Simulation summary

At the harmonic transition-state theory on r²SCAN+rVV10//rev-vdW-DF2 level, the decomposition of surface-bound CH2CH to surface-bound CH2 and CH on silicon-terminated Mo5Si3(110) (remark: the same calculation in rev-vdW-DF2 missed its lab check on barriers) shows a log10 of the forward rate constant in s⁻¹ (200 °C) of 3.4, a log10 of the forward rate constant in s⁻¹ (300 °C) of 5.1, a log10 of the forward rate constant in s⁻¹ (400 °C) of 6.3 and a log10 of the backward rate constant in s⁻¹ (300 °C, per site at unit coverages) of 2.7. At the harmonic transition-state theory on RPBE//rev-vdW-DF2 level, the surface reaction TaF5(ads) + AlCl2(ads) → TaF4(ads) + AlCl2F(ads) on Al-terminated Al3Ta(110) shows a log10 of the forward rate constant in s⁻¹ (200 °C, per site at unit coverages) of 11.4, a log10 of the forward rate constant in s⁻¹ (300 °C, per site at unit coverages) of 11.6, a log10 of the forward rate constant in s⁻¹ (400 °C, per site at unit coverages) of 11.8 and a log10 of the backward rate constant in s⁻¹ (300 °C, per site at unit coverages) of 3.3. At the harmonic transition-state theory on rev-vdW-DF2 level, the reaction HBr* + O* → OH* + Br* on Mo(321) (remark: this method missed its lab check on barriers) shows a log10 of the forward rate constant in s⁻¹ (200 °C, per site at unit coverages) of 11.4, a log10 of the forward rate constant in s⁻¹ (300 °C, per site at unit coverages) of 11.7, a log10 of the forward rate constant in s⁻¹ (400 °C, per site at unit coverages) of 11.8 and a log10 of the backward rate constant in s⁻¹ (300 °C, per site at unit coverages) of -4.2. According to harmonic transition-state theory on r²SCAN+rVV10//rev-vdW-DF2, H loss from cyclo[CH(O)CHCH2CHCHCH]* to the surface, giving cyclo[CH(O)CHCHCHCHCH]* + H*, on Ir(111) (remark: the same calculation in rev-vdW-DF2 missed its lab check on barriers) has a log10 of the forward rate constant in s⁻¹ (200 °C) of 7.8, a log10 of the forward rate constant in s⁻¹ (300 °C) of 8.8, a log10 of the forward rate constant in s⁻¹ (400 °C) of 9.5 and a log10 of the backward rate constant in s⁻¹ (300 °C, per site at unit coverages) of 4.3. At the harmonic transition-state theory on rev-vdW-DF2 level, the reaction CH2CHCH* → CH2CHC* + H* on Ru(0001) (remark: this method missed its lab check on barriers) shows a log10 of the forward rate constant in s⁻¹ (200 °C) of 11.4, a log10 of the forward rate constant in s⁻¹ (300 °C) of 11.7, a log10 of the forward rate constant in s⁻¹ (400 °C) of 11.9 and a log10 of the backward rate constant in s⁻¹ (300 °C, per site at unit coverages) of 8.0. At the harmonic transition-state theory on optB88-vdW//rev-vdW-DF2 level, SiICH3* dissociation to SiCH3* + I* over the hexagonal MoSi2(10-11) surface with Si termination (remark: the same calculation in rev-vdW-DF2 missed its lab check on barriers) shows a log10 of the forward rate constant in s⁻¹ (200 °C) of 9.2, a log10 of the forward rate constant in s⁻¹ (300 °C) of 9.8 and a log10 of the forward rate constant in s⁻¹ (400 °C) of 10.3. At the harmonic transition-state theory on r²SCAN+rVV10//rev-vdW-DF2 level, the reaction SiFI* → SiI* + F* on Si-terminated tetragonal WSi2(112) (remark: the same calculation in rev-vdW-DF2 missed its lab check on barriers) shows a log10 of the forward rate constant in s⁻¹ (200 °C) of 4.1, a log10 of the forward rate constant in s⁻¹ (300 °C) of 5.6, a log10 of the forward rate constant in s⁻¹ (400 °C) of 6.7 and a log10 of the backward rate constant in s⁻¹ (300 °C, per site at unit coverages) of 2.5. At the harmonic transition-state theory on optB88-vdW//rev-vdW-DF2 level, the reaction chain-C6* → 2 CCC* on Co/Si-terminated CoSi(100) (chain-C6: a chain of bare carbon atoms) (remark: the same calculation in rev-vdW-DF2 missed its lab check on barriers; the barrier may be far too high, as the path may not begin at the reactant's lowest pose) shows a log10 of the forward rate constant in s⁻¹ (200 °C) of -7.3, a log10 of the forward rate constant in s⁻¹ (300 °C) of -3.9, a log10 of the forward rate constant in s⁻¹ (400 °C) of -1.5 and a log10 of the backward rate constant in s⁻¹ (300 °C, per site at unit coverages) of 1.0. According to harmonic transition-state theory on RPBE//rev-vdW-DF2, the elementary step Al(CH2CHCH2)(CH3)2* → Al(CH2CHCH2)(CH3)* + CH3* on CoAl(110) with mixed Al/Co termination (remark: a bond is so stretched that an adsorbate may be little more than its pieces; the path may not begin at the reactant's pose) has a log10 of the forward rate constant in s⁻¹ (200 °C) of 6.4, a log10 of the forward rate constant in s⁻¹ (300 °C) of 7.3 and a log10 of the forward rate constant in s⁻¹ (400 °C) of 7.9. At the harmonic transition-state theory on RPBE//rev-vdW-DF2 level, the dissociation of adsorbed BN into adsorbed B and N on Rh(211) shows a log10 of the forward rate constant in s⁻¹ (200 °C) of 1.3, a log10 of the forward rate constant in s⁻¹ (300 °C) of 3.3, a log10 of the forward rate constant in s⁻¹ (400 °C) of 4.7 and a log10 of the backward rate constant in s⁻¹ (300 °C, per site at unit coverages) of 3.7. At the harmonic transition-state theory on optB88-vdW//rev-vdW-DF2 level, the bond scission of adsorbed SiCl(CH3)2 that gives Si(CH3)2* and Cl* on tungsten (110) (remark: the same calculation in rev-vdW-DF2 missed its lab check on barriers) shows a log10 of the forward rate constant in s⁻¹ (200 °C) of 12.1, a log10 of the forward rate constant in s⁻¹ (300 °C) of 12.2, a log10 of the forward rate constant in s⁻¹ (400 °C) of 12.3 and a log10 of the backward rate constant in s⁻¹ (300 °C, per site at unit coverages) of 6.4. At the harmonic transition-state theory on r²SCAN+rVV10//rev-vdW-DF2 level, the reaction AlBrI3* → AlBrI2* + I* on Al-terminated γ-TiAl(110) (remark: the same calculation in rev-vdW-DF2 missed its lab check on barriers; the slab's lower magnetic state isn't used) shows a log10 of the forward rate constant in s⁻¹ (200 °C) of 11.6, a log10 of the forward rate constant in s⁻¹ (300 °C) of 11.7, a log10 of the forward rate constant in s⁻¹ (400 °C) of 11.8 and a log10 of the backward rate constant in s⁻¹ (300 °C, per site at unit coverages) of 5.6. At the harmonic transition-state theory on rev-vdW-DF2 level, the reaction SiClF3* → SiF3* + Cl* on Ni-terminated δ-Ni2Si(100) (axes b < a < c) (remark: this method missed its lab check on barriers) shows a log10 of the forward rate constant in s⁻¹ (200 °C) of 8.9, a log10 of the forward rate constant in s⁻¹ (300 °C) of 9.5, a log10 of the forward rate constant in s⁻¹ (400 °C) of 9.9, a log10 of the backward rate constant in s⁻¹ (300 °C, per site at unit coverages) of 1.6 and a log10 of the reaction probability per collision from the gas (300 °C) of -2.6. According to harmonic transition-state theory on r²SCAN+rVV10//rev-vdW-DF2, HCO* → CO* + H* on the Si/Ti-terminated C54-TiSi2(131) surface (lattice parameters a < b < c) (remark: the same calculation in rev-vdW-DF2 missed its lab check on barriers) has a log10 of the forward rate constant in s⁻¹ (200 °C) of 7.1, a log10 of the forward rate constant in s⁻¹ (300 °C) of 8.2, a log10 of the forward rate constant in s⁻¹ (400 °C) of 9.0 and a log10 of the backward rate constant in s⁻¹ (300 °C, per site at unit coverages) of 9.9. According to harmonic transition-state theory on r²SCAN+rVV10//rev-vdW-DF2, the bond scission of adsorbed HCO that gives CH* and O* on platinum (111) (remark: the same calculation in rev-vdW-DF2 missed its lab check on barriers) has a log10 of the forward rate constant in s⁻¹ (200 °C) of -8.4, a log10 of the forward rate constant in s⁻¹ (300 °C) of -4.9, a log10 of the forward rate constant in s⁻¹ (400 °C) of -2.5 and a log10 of the backward rate constant in s⁻¹ (300 °C, per site at unit coverages) of -3.4. At the harmonic transition-state theory on RPBE//rev-vdW-DF2 level, the reaction cyclo[CH2CH2CH2CHCHCH]* → chd* + H* on Al-terminated Al3Ti(110) (chd: 1,3-cyclohexadiene) shows a log10 of the forward rate constant in s⁻¹ (200 °C) of -0.3, a log10 of the forward rate constant in s⁻¹ (300 °C) of 2.1, a log10 of the forward rate constant in s⁻¹ (400 °C) of 3.8 and a log10 of the backward rate constant in s⁻¹ (300 °C, per site at unit coverages) of 7.8.